{"formula": "ScBaBO₃F₂", "sg": "P6̄2c", "xc": "PBEsol0", "computed band gap [eV]": 7.85}
{"formula": "MoSSe", "case": "2D form", "xc": "revPBE", "remark": "doubtful", "electron affinity χ [eV]": 3.70}
{"formula": "ordered Hf₀.₂Zr₀.₄Ti₀.₄N", "sg": "C2/m", "case": "under biaxial strain of +2% in the (001) plane, other dimensions fixed", "xc": "SevenNet-0 (machine-learned potential)", "energy relative to the unstrained structure [meV atom⁻¹]": 17.52, "half-trace of the in-plane stress tensor (compression negative) [GPa]": 11.87}
{"formula": "IrPt₅Ge₂Si", "sg": "Pm", "xc": "MACE-MPA-0 (machine-learned potential)", "VRH shear modulus G [GPa]": 30.21, "modulus of elasticity (Hill average) [GPa]": 85.63, "Poisson's ratio (Hill)": 0.417, "polycrystalline longitudinal sound velocity [km/s]": 3.634, "S-wave velocity of the polycrystalline material [km/s]": 1.371, "Debye characteristic temperature from elastic data [K]": 186.2}
{"formula": "InScYN₃", "sg": "Imm2", "xc": "optB88-vdW", "ΔHf [eV/atom]": -1.31}
{"formula": "ordered ZnTe₀.₂₅Se₀.₂₅S₀.₅", "sg": "Cm", "xc": "revPBE", "mean atomic volume [Å^3/atom]": 24.5}
{"formula": "WTeO₆", "sg": "P4mm", "xc": "r²SCAN", "me* [m_e]": 0.31}
{"formula": "SrSbP", "sg": "P4/nmm", "xc": "GGA-PBE", "remark": "doubtful: the k-mesh, or the interpolation on it, may be too coarse", "electronic density of states near the Fermi level (within about 0.2 eV) [states/eV per atom]": 0.102}
{"formula": "Hg₃S₂Te", "sg": "P3m1", "xc": "r²SCAN", "remark": "without LO-TO splitting", "top zone-centre optical mode [cm-1]": 268}
{"formula": "TiPbO₃", "sg": "R3m", "case": "fixed BaTiO₃ cell", "xc": "PBE0", "remark": "doubtful: the step to a band edge, which was taken from another method's bands, may not hold here", "computed min. direct gap [eV]": 4.439}
{"formula": "elpasolite LaLiCs₂I₆", "xc": "BLYP", "ΔHf [eV/atom]": -1.76}
{"formula": "Al₂Nb₃Ti₃C₄", "sg": "P3m1", "case": "uniaxial strain ε = +1% along [112̄0]", "xc": "GGA-PBEsol", "a-axis length [Å]": 3.079, "c-axis length [Å]": 18.59, "crystal density [g cm⁻³]": 5.674, "avg. NN distance rNN [Å]": 2.249, "shortest C–neighbor distance in the first coordination shell [Å]": 2.065, "d_max from C to its first coordination shell [Å]": 2.205}